DFT results

| Crystal | Symmetry | Theory | Formation energy [eV atom⁻¹] |
|---|---|---|---|
| MgCuO₂ | I4₁/amd | r2SCAN+U | -1.9 |